Relaxed structures from a DFT study of N2H4 adsorbed on bare Al(111)

They can include metastable forms and reference structures, such as a clean host or a free molecule. Learned potentials proposed many of the starting structures, and made any amorphous part.

A slab (Al64H4N2), relaxed in r2SCAN+rVV10 with the first 32 atoms held:
70
Lattice="11.281 0 0 -5.6405 9.7697 0 0 0 24" pbc="T T F"
Al 0 1.628 5
Al 2.82 1.628 5
Al 5.641 1.628 5
Al 8.461 1.628 5
Al -1.41 4.071 5
Al 1.41 4.071 5
Al 4.23 4.071 5
Al 7.051 4.071 5
Al -2.82 6.513 5
Al 0 6.513 5
Al 2.82 6.513 5
Al 5.641 6.513 5
Al -4.23 8.956 5
Al -1.41 8.956 5
Al 1.41 8.956 5
Al 4.23 8.956 5
Al 1.41 0.814 7.303
Al 4.23 0.814 7.303
Al 7.051 0.814 7.303
Al 9.871 0.814 7.303
Al 0 3.257 7.303
Al 2.82 3.257 7.303
Al 5.641 3.257 7.303
Al 8.461 3.257 7.303
Al -1.41 5.699 7.303
Al 1.41 5.699 7.303
Al 4.23 5.699 7.303
Al 7.051 5.699 7.303
Al -2.82 8.141 7.303
Al 0 8.141 7.303
Al 2.82 8.141 7.303
Al 5.641 8.141 7.303
Al 2.803 0.004 9.62
Al 5.623 0.012 9.617
Al 8.454 0 9.622
Al 11.273 0.004 9.631
Al 1.396 2.448 9.624
Al 4.214 2.45 9.619
Al 7.038 2.45 9.618
Al 9.866 2.444 9.617
Al -0.005 4.91 9.628
Al 2.814 4.89 9.627
Al 5.627 4.896 9.62
Al 8.439 4.897 9.619
Al -1.406 7.323 9.642
Al 1.382 7.316 9.639
Al 4.218 7.337 9.626
Al 7.039 7.34 9.623
Al 5.622 1.644 11.95
Al 8.444 1.637 11.944
Al -1.438 4.075 11.902
Al 1.405 4.077 11.938
Al 4.224 4.076 11.947
Al -2.85 6.519 11.943
Al 2.819 6.518 11.945
Al -1.432 8.981 11.926
Al 1.39 8.973 11.919
Al -0.014 1.638 11.96
Al 2.804 1.642 11.952
Al 7.029 4.08 11.953
Al 5.626 6.524 11.954
Al -4.253 8.971 11.958
Al 4.218 8.966 11.963
Al -0.02 6.509 12.196
N -0.02 6.604 14.282
H 0.88 6.97 14.595
H -0.704 7.302 14.577
H 0.385 4.721 14.759
H -1.181 5.074 14.772
N -0.278 5.419 15.102

A slab (Al64H4N2), relaxed in r2SCAN+rVV10 with the first 32 atoms held:
70
Lattice="11.281 0 0 -5.6405 9.7697 0 0 0 24" pbc="T T F"
Al 0 1.628 5
Al 2.82 1.628 5
Al 5.641 1.628 5
Al 8.461 1.628 5
Al -1.41 4.071 5
Al 1.41 4.071 5
Al 4.23 4.071 5
Al 7.051 4.071 5
Al -2.82 6.513 5
Al 0 6.513 5
Al 2.82 6.513 5
Al 5.641 6.513 5
Al -4.23 8.956 5
Al -1.41 8.956 5
Al 1.41 8.956 5
Al 4.23 8.956 5
Al 1.41 0.814 7.303
Al 4.23 0.814 7.303
Al 7.051 0.814 7.303
Al 9.871 0.814 7.303
Al 0 3.257 7.303
Al 2.82 3.257 7.303
Al 5.641 3.257 7.303
Al 8.461 3.257 7.303
Al -1.41 5.699 7.303
Al 1.41 5.699 7.303
Al 4.23 5.699 7.303
Al 7.051 5.699 7.303
Al -2.82 8.141 7.303
Al 0 8.141 7.303
Al 2.82 8.141 7.303
Al 5.641 8.141 7.303
Al 0.009 0.015 9.638
Al 5.627 0.007 9.626
Al 8.435 0.014 9.615
Al 1.378 2.445 9.609
Al 9.859 2.441 9.638
Al 4.233 2.455 9.61
Al 7.042 2.451 9.636
Al -0.028 4.893 9.64
Al 2.805 4.888 9.619
Al 5.639 4.893 9.63
Al 8.444 4.891 9.64
Al -4.239 7.343 9.633
Al -1.426 7.325 9.645
Al 1.386 7.332 9.626
Al 4.212 7.329 9.609
Al -2.828 9.757 9.608
Al 2.849 1.653 11.845
Al 1.389 4.079 11.937
Al 4.227 4.09 11.945
Al 2.787 6.509 11.945
Al 5.617 6.528 11.941
Al 4.155 8.941 11.868
Al -0.042 1.635 12.044
Al 5.638 1.641 11.958
Al 8.431 1.629 11.978
Al -1.427 4.071 11.992
Al 7.038 4.088 11.973
Al -2.844 6.531 11.995
Al -0.025 6.513 11.975
Al -4.212 8.969 12.045
Al -1.417 8.966 11.971
Al 1.374 8.958 11.96
N 0.472 1.121 14.147
N -4.724 9.507 14.161
H 1.297 1.706 14.29
H 5.733 8.924 14.314
H -0.198 1.301 14.896
H -4.053 9.342 14.911

A slab (Al64H4N2), relaxed in r2SCAN+rVV10 with the first 32 atoms held:
70
Lattice="11.281 0 0 -5.6405 9.7697 0 0 0 24" pbc="T T F"
Al 0 1.628 5
Al 2.82 1.628 5
Al 5.641 1.628 5
Al 8.461 1.628 5
Al -1.41 4.071 5
Al 1.41 4.071 5
Al 4.23 4.071 5
Al 7.051 4.071 5
Al -2.82 6.513 5
Al 0 6.513 5
Al 2.82 6.513 5
Al 5.641 6.513 5
Al -4.23 8.956 5
Al -1.41 8.956 5
Al 1.41 8.956 5
Al 4.23 8.956 5
Al 1.41 0.814 7.303
Al 4.23 0.814 7.303
Al 7.051 0.814 7.303
Al 9.871 0.814 7.303
Al 0 3.257 7.303
Al 2.82 3.257 7.303
Al 5.641 3.257 7.303
Al 8.461 3.257 7.303
Al -1.41 5.699 7.303
Al 1.41 5.699 7.303
Al 4.23 5.699 7.303
Al 7.051 5.699 7.303
Al -2.82 8.141 7.303
Al 0 8.141 7.303
Al 2.82 8.141 7.303
Al 5.641 8.141 7.303
Al -0.004 0.007 9.62
Al 2.806 0.005 9.623
Al 5.625 0.006 9.624
Al 8.447 0.009 9.622
Al 4.224 2.446 9.624
Al 1.403 2.473 9.634
Al 7.037 2.451 9.622
Al 9.85 2.452 9.62
Al 0.003 4.883 9.641
Al 2.795 4.877 9.625
Al 5.628 4.893 9.621
Al 8.448 4.897 9.621
Al -1.428 7.332 9.623
Al 1.389 7.34 9.621
Al 4.227 7.332 9.613
Al 7.044 7.333 9.629
Al -0.024 1.641 11.92
Al 2.812 1.632 11.934
Al 5.63 1.632 11.95
Al -1.449 4.079 11.933
Al 4.22 4.076 11.941
Al -0.025 6.533 11.94
Al 2.807 6.534 11.902
Al 5.627 6.523 11.949
Al 4.216 8.969 11.942
Al 8.438 1.637 11.96
Al 7.028 4.078 11.951
Al -2.847 6.527 11.957
Al -4.245 8.964 11.957
Al -1.429 8.964 11.955
Al 1.391 8.967 11.96
Al 1.401 4.099 12.194
N 1.297 4.013 14.303
H 0.331 3.736 14.491
H 1.41 5.986 14.495
H 1.9 3.243 14.588
N 1.695 5.18 15.051
H 1.174 5.207 15.922

A slab (Al64H4N2), relaxed in rev-vdW-DF2 with the first 32 atoms held:
70
Lattice="11.4311 0 0 -5.7155 9.8996 0 0 0 24.3192" pbc="T T F"
Al 0 1.65 5.066
Al 2.857 1.65 5.066
Al 5.716 1.65 5.066
Al 8.573 1.65 5.066
Al -1.429 4.125 5.066
Al 1.429 4.125 5.066
Al 4.286 4.125 5.066
Al 7.145 4.125 5.066
Al -2.857 6.6 5.066
Al 0 6.6 5.066
Al 2.857 6.6 5.066
Al 5.716 6.6 5.066
Al -4.286 9.075 5.066
Al -1.429 9.075 5.066
Al 1.429 9.075 5.066
Al 4.286 9.075 5.066
Al 1.429 0.825 7.4
Al 4.286 0.825 7.4
Al 7.145 0.825 7.4
Al 10.002 0.825 7.4
Al 0 3.3 7.4
Al 2.858 3.3 7.4
Al 5.716 3.3 7.4
Al 8.573 3.3 7.4
Al -1.429 5.775 7.4
Al 1.429 5.775 7.4
Al 4.286 5.775 7.4
Al 7.145 5.775 7.4
Al -2.857 8.249 7.4
Al 0 8.249 7.4
Al 2.858 8.249 7.4
Al 5.716 8.249 7.4
Al -1.413 2.461 9.749
Al 4.292 2.469 9.747
Al 7.153 2.469 9.748
Al 5.724 4.949 9.748
Al 8.572 4.95 9.75
Al -2.855 9.89 9.749
Al 0.005 9.899 9.748
Al 1.435 2.468 9.757
Al 2.875 4.942 9.761
Al 0.017 4.965 9.752
Al -4.278 7.426 9.753
Al -1.403 7.408 9.763
Al 1.42 7.399 9.767
Al 4.295 7.423 9.759
Al -5.703 9.891 9.766
Al 2.873 9.886 9.757
Al 0.024 1.642 12.138
Al 2.882 1.64 12.12
Al 5.736 1.641 12.115
Al 8.594 1.635 12.123
Al -1.42 4.11 12.065
Al 1.464 4.111 12.112
Al 4.319 4.109 12.116
Al 7.162 4.112 12.117
Al -2.844 6.586 12.109
Al 2.895 6.583 12.122
Al 5.742 6.589 12.123
Al -4.271 9.07 12.13
Al -1.411 9.072 12.091
Al 1.444 9.066 12.09
Al 4.311 9.065 12.142
Al 0.021 6.569 12.357
N 0.023 6.657 14.46
H 0.936 7.013 14.777
H -0.66 7.367 14.762
H 0.424 4.758 14.928
H -1.158 5.116 14.924
N -0.25 5.46 15.271

A slab (Al64H4N2), relaxed in vdW-DF2 with the first 32 atoms held:
70
Lattice="11.5698 0 0 -5.7849 10.0198 0 0 0 24.6144" pbc="T T F"
Al 0 1.67 5.128
Al 2.892 1.67 5.128
Al 5.785 1.67 5.128
Al 8.678 1.67 5.128
Al -1.446 4.175 5.128
Al 1.446 4.175 5.128
Al 4.338 4.175 5.128
Al 7.231 4.175 5.128
Al -2.892 6.68 5.128
Al 0 6.68 5.128
Al 2.892 6.68 5.128
Al 5.785 6.68 5.128
Al -4.338 9.185 5.128
Al -1.446 9.185 5.128
Al 1.446 9.185 5.128
Al 4.338 9.185 5.128
Al 1.446 0.835 7.49
Al 4.338 0.835 7.49
Al 7.231 0.835 7.49
Al 10.124 0.835 7.49
Al 0 3.34 7.49
Al 2.892 3.34 7.49
Al 5.785 3.34 7.49
Al 8.678 3.34 7.49
Al -1.446 5.845 7.49
Al 1.446 5.845 7.49
Al 4.338 5.845 7.49
Al 7.231 5.845 7.49
Al -2.892 8.349 7.49
Al 0 8.349 7.49
Al 2.892 8.349 7.49
Al 5.785 8.349 7.49
Al -1.417 2.485 9.876
Al 1.467 2.49 9.873
Al 4.357 2.49 9.865
Al 7.253 2.49 9.868
Al -2.876 5.003 9.876
Al 0.029 5.021 9.866
Al 2.924 4.996 9.886
Al 5.806 5 9.866
Al -4.317 7.508 9.87
Al -1.409 7.49 9.871
Al 1.448 7.479 9.878
Al 4.358 7.504 9.88
Al -5.759 10.004 9.884
Al -2.876 10.001 9.866
Al 0.019 10.005 9.873
Al 2.923 9.998 9.88
Al -1.412 4.16 12.237
Al 1.48 9.156 12.25
Al 2.94 1.64 12.273
Al 5.823 1.644 12.27
Al 8.718 1.644 12.293
Al 0.047 1.652 12.297
Al 4.39 4.146 12.27
Al 1.5 4.15 12.266
Al 7.267 4.152 12.271
Al -2.848 6.658 12.266
Al 2.947 6.653 12.292
Al 5.834 6.658 12.277
Al -4.297 9.165 12.28
Al -1.401 9.15 12.253
Al 4.387 9.163 12.302
Al 0.053 6.63 12.624
N 0.051 6.738 14.784
H -0.748 7.299 15.094
H 0.875 7.255 15.102
H 0.809 4.944 15.313
H -0.805 4.986 15.304
N 0.013 5.5 15.644

A slab (Al64H4N2), relaxed in RPBE with the first 32 atoms held:
70
Lattice="11.4942 0 0 -5.7471 9.9543 0 0 0 24.4536" pbc="T T F"
Al 0 1.659 5.095
Al 2.873 1.659 5.095
Al 5.748 1.659 5.095
Al 8.621 1.659 5.095
Al -1.437 4.148 5.095
Al 1.437 4.148 5.095
Al 4.31 4.148 5.095
Al 7.184 4.148 5.095
Al -2.873 6.636 5.095
Al 0 6.636 5.095
Al 2.873 6.636 5.095
Al 5.748 6.636 5.095
Al -4.31 9.125 5.095
Al -1.437 9.125 5.095
Al 1.437 9.125 5.095
Al 4.31 9.125 5.095
Al 1.437 0.829 7.441
Al 4.31 0.829 7.441
Al 7.184 0.829 7.441
Al 10.058 0.829 7.441
Al 0 3.319 7.441
Al 2.873 3.319 7.441
Al 5.748 3.319 7.441
Al 8.621 3.319 7.441
Al -1.437 5.807 7.441
Al 1.437 5.807 7.441
Al 4.31 5.807 7.441
Al 7.184 5.807 7.441
Al -2.873 8.295 7.441
Al 0 8.295 7.441
Al 2.873 8.295 7.441
Al 5.748 8.295 7.441
Al -1.425 2.483 9.797
Al 1.439 2.484 9.795
Al 4.31 2.486 9.79
Al 7.189 2.486 9.791
Al -2.874 4.979 9.798
Al 0.01 4.996 9.81
Al 2.883 4.973 9.804
Al 5.75 4.979 9.791
Al -1.411 7.449 9.815
Al 1.423 7.443 9.817
Al -4.304 7.468 9.794
Al 4.312 7.466 9.799
Al -5.739 9.949 9.803
Al -2.873 9.946 9.791
Al 2.884 9.944 9.799
Al 0.001 9.953 9.794
Al -1.435 4.14 12.139
Al -1.423 9.122 12.145
Al 1.449 9.127 12.138
Al 0.016 1.653 12.172
Al 2.888 1.65 12.158
Al 5.758 1.656 12.158
Al 8.634 1.652 12.167
Al 1.459 4.136 12.153
Al 4.33 4.137 12.156
Al 7.19 4.141 12.16
Al -2.868 6.627 12.154
Al 2.898 6.627 12.166
Al 5.762 6.631 12.16
Al -4.3 9.121 12.166
Al 4.329 9.12 12.177
Al 0.018 6.613 12.46
N 0.022 6.728 14.614
H -0.806 7.258 14.913
H 0.821 7.301 14.91
H -0.735 4.953 15.136
H 0.876 4.998 15.133
N 0.056 5.52 15.472
